crystal & symmetry & case & method & total magnetic moment per atom [μB per atom] \\
\hline
NpPd2Ge2 & I4/mmm, tetragonal & (100) surface, 8.2 Å film & mBEEF & 0.90 \\